First-principles data

Crystal & Symmetry & System & Method & Remark & Result \\
\hline
body-centered tetragonal In & - & +2% uniaxial deformation along [001] & BLYP & - & bulk resistivity × MFP, basal plane 8.843 10⁻¹⁶ Ω m²; ρλ along the c-axis 9.257 10⁻¹⁶ Ω m² \\
tetragonal Mg$_2$SrY & P4/mmm & - & BLYP & - & bulk resistivity × MFP, basal plane 15.55 10⁻¹⁶ Ω m²; ρλ along the c-axis 29.03 10⁻¹⁶ Ω m² \\
rhombohedral AuLa$_2$Rh$_3$ & R-3m & - & DFT-PBEsol & - & bulk resistivity × MFP, basal plane 14.55 10⁻¹⁶ Ω m²; ρλ along the c-axis 15.75 10⁻¹⁶ Ω m²; isotropic Poisson ratio (VRH) 0.351; aggregate compressional wave velocity V$_P$ 4.269 km s⁻¹; S-wave velocity of the polycrystalline material 2.047 km s⁻¹; Debye temperature from elastic wave velocities 257.5 K \\
tetragonal Al$_2$CaRu & P4/mmm & at the lattice parameters of CaRuGa$_2$ & DFT-PBEsol & - & bulk resistivity × MFP, basal plane 15.62 10⁻¹⁶ Ω m²; ρλ along the c-axis 22.18 10⁻¹⁶ Ω m² \\
MgTi2Zn & P4mm & - & DFT (r2SCAN) & - & bulk resistivity × MFP, basal plane 14.48 10⁻¹⁶ Ω m² \\
MgTiCuIn & P4mm & - & SG4 & - & bulk resistivity × MFP, basal plane 13.38 10⁻¹⁶ Ω m²; ρλ along the c-axis 15.42 10⁻¹⁶ Ω m² \\
tetragonal CuSc$_2$Sn & P4/mmm & - & DFT (r2SCAN) & - & bulk resistivity × MFP, basal plane 12.78 10⁻¹⁶ Ω m²; ρλ along the c-axis 31.57 10⁻¹⁶ Ω m² \\
tetragonal HfSnTiZr & P4mm & - & DFT (r2SCAN) & - & bulk resistivity × MFP, basal plane 10.13 10⁻¹⁶ Ω m²; ρλ along the c-axis 18.64 10⁻¹⁶ Ω m² \\
tetragonal As$_3$Hf$_2$S & P4mm & - & DFT-PBEsol & - & bulk resistivity × MFP, basal plane 13.49 10⁻¹⁶ Ω m²; ρλ along the c-axis 206.8 10⁻¹⁶ Ω m²; isotropic Poisson ratio (VRH) 0.287; aggregate compressional wave velocity V$_P$ 4.745 km s⁻¹; S-wave velocity of the polycrystalline material 2.594 km s⁻¹; Debye temperature from elastic wave velocities 328.5 K \\
alpha-Ti & - & - & DFT (r2SCAN) & - & bulk resistivity × MFP, basal plane 12.99 10⁻¹⁶ Ω m²; ρλ along the c-axis 10.47 10⁻¹⁶ Ω m² \\
hexagonal NRuTa$_2$ & P-6m2 & - & DFT (r2SCAN) & - & bulk resistivity × MFP, basal plane 6.968 10⁻¹⁶ Ω m²; ρλ along the c-axis 27.74 10⁻¹⁶ Ω m² \\
tetragonal AgHfPd$_2$ & P4/mmm & - & DFT (r2SCAN) & - & bulk resistivity × MFP, basal plane 13.32 10⁻¹⁶ Ω m²; ρλ along the c-axis 18.06 10⁻¹⁶ Ω m² \\
tetragonal MoNi$_3$Zn$_2$ & P4/mmm & - & DFT-PBEsol & - & bulk resistivity × MFP, basal plane 9.196 10⁻¹⁶ Ω m²; ρλ along the c-axis 11.13 10⁻¹⁶ Ω m²; isotropic Poisson ratio (VRH) 0.305; aggregate compressional wave velocity V$_P$ 5.784 km s⁻¹; S-wave velocity of the polycrystalline material 3.062 km s⁻¹; Debye temperature from elastic wave velocities 446.4 K \\
ZrGe & P63/mmc & - & DFT (r2SCAN) & - & bulk resistivity × MFP, basal plane 29.98 10⁻¹⁶ Ω m²; ρλ along the c-axis 22.11 10⁻¹⁶ Ω m²; total energy with respect to the Fm-3m structure 177.4 meV atom⁻¹ \\
trigonal Cu$_2$HfSc$_2$ & P-3m1 & at the lattice parameters of Sc$_2$HfIr$_2$ & DFT (r2SCAN) & doubtful: two programs disagree under PBEsol & bulk resistivity × MFP, basal plane 24.09 10⁻¹⁶ Ω m² \\
tetragonal Cu$_3$Nb & I4/mmm & - & DFT (r2SCAN) & - & bulk resistivity × MFP, basal plane 16.98 10⁻¹⁶ Ω m²; ρλ along the c-axis 17.43 10⁻¹⁶ Ω m² \\
rhombohedral C$_2$HfV$_2$ & R-3m & - & DFT-PBEsol & - & bulk resistivity × MFP, basal plane 18.24 10⁻¹⁶ Ω m²; ρλ along the c-axis 20.82 10⁻¹⁶ Ω m²; isotropic Poisson ratio (VRH) 0.277; aggregate compressional wave velocity V$_P$ 6.548 km s⁻¹; S-wave velocity of the polycrystalline material 3.635 km s⁻¹; Debye temperature from elastic wave velocities 536.2 K \\
CaPdSi & P4/nmm & - & DFT-PBEsol & - & bulk resistivity × MFP, basal plane 9.779 10⁻¹⁶ Ω m²; ρλ along the c-axis 29.92 10⁻¹⁶ Ω m²; isotropic Poisson ratio (VRH) 0.279; aggregate compressional wave velocity V$_P$ 4.963 km s⁻¹; S-wave velocity of the polycrystalline material 2.750 km s⁻¹; Debye temperature from elastic wave velocities 336.5 K \\
tetragonal Lu$_2$MgOY & P4/mmm & - & DFT-PBEsol & - & bulk resistivity × MFP, basal plane 21.52 10⁻¹⁶ Ω m²; ρλ along the c-axis 20.08 10⁻¹⁶ Ω m²; isotropic Poisson ratio (VRH) 0.222; aggregate compressional wave velocity V$_P$ 4.425 km s⁻¹; S-wave velocity of the polycrystalline material 2.645 km s⁻¹; Debye temperature from elastic wave velocities 317.5 K \\
tetragonal AlCaIr$_2$Zr & I-4m2 & - & DFT-PBEsol & - & bulk resistivity × MFP, basal plane 20.77 10⁻¹⁶ Ω m²; ρλ along the c-axis 14.19 10⁻¹⁶ Ω m²; isotropic Poisson ratio (VRH) 0.377; aggregate compressional wave velocity V$_P$ 4.373 km s⁻¹; S-wave velocity of the polycrystalline material 1.942 km s⁻¹; Debye temperature from elastic wave velocities 241.1 K \\
tetragonal RuTa & P4/nmm & - & DFT (r2SCAN) & - & bulk resistivity × MFP, basal plane 8.373 10⁻¹⁶ Ω m²; ρλ along the c-axis 18.61 10⁻¹⁶ Ω m² \\
tetragonal AgPt$_2$Zr & P4/mmm & - & DFT (r2SCAN) & - & bulk resistivity × MFP, basal plane 13.89 10⁻¹⁶ Ω m²; ρλ along the c-axis 27.10 10⁻¹⁶ Ω m² \\
tetragonal Cu$_2$InPt & I-4m2 & - & DFT (r2SCAN) & - & bulk resistivity × MFP, basal plane 11.55 10⁻¹⁶ Ω m²; ρλ along the c-axis 7.422 10⁻¹⁶ Ω m² \\
tetragonal NbPdSi & I4mm & - & DFT (r2SCAN) & - & bulk resistivity × MFP, basal plane 11.27 10⁻¹⁶ Ω m²; ρλ along the c-axis 31.39 10⁻¹⁶ Ω m² \\